Simulation summary

hydrogen-terminated silicon (100)-(2×1) with one hydrogen atom at each end of every dimer, band of the antisymmetric C-H stretch of CH3 bonded to C (6 modes per cell) at the reacting site after the step Si-H* + Hf(NEtMe)4 → Si-Hf(NEtMe)3* + HNEtMe, slab model with a cell area of 1.2 nm²
functional: r²SCAN+rVV10
remark: the product may have lower forms
harmonic band position averaged over modes with intensities as weights: 3089 cm^-1
anharmonic frequency (Morse estimate): 2960 cm^-1
harmonic frequency with H replaced by D: 2288 cm^-1

monoclinic HfO2, C_O–S_O complex, charge -2, at a 4-fold site of O and a 3-fold site of O, C1 symmetry, local vibrational mode: the only one
functional: PBEsol at r²SCAN's lattice
remark: its lab check passed, but had no case like this; may lie within the host's longitudinal optical band
harmonic vibrational frequency: 846 cm^-1

a-SiO2 terminated by OH at an areal density of 4.1 nm⁻², band of the antisymmetric deformation of CH3 bonded to Si (6 modes per cell) at the reacting site after the step O-H* + SiMe3(OEt) → O-SiMe3* + EtOH, slab model with a cell area of 1.5 nm²
functional: PBEsol
remark: such values missed their lab check in r2SCAN+rVV10; one small patch, and a learned potential made the glass; the product may have lower forms
harmonic band position averaged over modes with intensities as weights: 1385 cm^-1

β-Si3N4(0001) covered with NH2 (6.0 nm⁻²) and NH (6.0 nm⁻²), band of the Si-C stretch of CH3 bonded to Si (mixed with the rock of CH3 bonded to Si; bend of NH bonded to two Si; one mode per cell) at the reacting site after the step N-H* + SiMe3Cl → N-SiMe3* + HCl, slab model with a cell area of 1.5 nm²
functional: rev-vdW-DF2
remark: such values missed their lab check in r2SCAN+rVV10; the product may have lower forms; less sure, as it couples to atoms that were held
harmonic frequency: 692 cm^-1

alpha-Al2O3, Y_Al–H_i complex, charge -1, C3 symmetry, local vibrational mode: the 2nd highest of 2, a bend or wag of H across its bonds to Al and Y, 2-fold degenerate
functional: RPBE at r²SCAN's lattice
harmonic vibrational frequency: 1161 cm^-1

4H-SiC, Sc_Si–C_i complex, 4H polytype, charge -1, Cs symmetry, local vibrational mode: the highest of 3, mainly a stretch of C-C
functional: PBEsol at r²SCAN's lattice
harmonic vibrational frequency: 1473 cm^-1